Calculated properties

When Cr2Ti2HfN5 [R3m, rhombohedral] is calculated with DFT (r2SCAN), the density of states within about 0.2 eV of the Fermi level is 0.288 states/eV per atom, the spin polarisation near the Fermi level is -25.87 % and the largest spin moment on one atom is 2.410 μB.
When Al3CuCo3 [R3m, rhombohedral] (+1.5% uniaxial strain along [0001]) is calculated with DFT (r2SCAN), the density of states within about 0.2 eV of the Fermi level is 0.566 states/eV per atom, the spin polarisation near the Fermi level is -46.85 % and the largest spin moment on one atom is 2.003 μB.